DFT results

| Compound | Symmetry | System | Method | Remark | on-site force constant of Ir along the softest direction [eV/Å²] | on-site force constant of Ir along the intermediate principal axis [eV/Å²] | Largest eigenvalue of the on-site force-constant matrix of Ir [eV/Å²] |
|---|---|---|---|---|---|---|---|
| beta-Si3N4 | P63/m | Ir on Si's site, charge +1 | PBEsol | its small supercell probably lowers the symmetry | 19.4 | 38.9 | 51.7 |